DFT results

| formula | symmetry | method | lowest optical phonon at the zone centre (negative if imaginary) [cm⁻¹] |
|---|---|---|---|
| ordered In0.8Ga0.2Sb | R3m | r2SCAN | 26.76 |